Formula; Space group; Method; Result
YCuZnAl; F-43m; r2SCAN; formation energy -0.4 eV/atom
Ru2O5; C2/c; r2SCAN; "log moment slope with log volume 0.90; hydrostatic bulk modulus 170 GPa"
NaLi4Ag3F12; Im-3, #204; r2SCAN; "Curie temperature 3.0 K; mean field temperature 3.7 K; Curie Weiss temperature 3.7 K; magnon bandwidth 3.9 meV"
Sr2SbCl; I4_1/amd, #141; r2SCAN+rVV10 shifted to the HSE06 gap; "calculated onset above band gap 0.05 eV; onset of direct absorption at 10 per μm 2.24 eV; direct absorption at 589 nm 7.5 per μm; efficiency of an ideal solar cell 0.5 μm thick by direct absorption 31.1 %"
BiU3N4; P4/mmm; r2SCAN; "nearest neighbours (U–N) 2.19 Å; nearest neighbours (Bi–U) 3.48 Å"
V4Ga2N; I4_1/amd, #141; r2SCAN; volume 13 Å³/atom
Y2RhB10; Pbam, #55; r2SCAN; bulk modulus 195 GPa
K2PtS15; Cc; r2SCAN+rVV10; "nearest neighbours (S–S) 2.02 Å; nearest neighbours (Pt–S) 2.40 Å; nearest neighbours (K–S) 3.12 Å"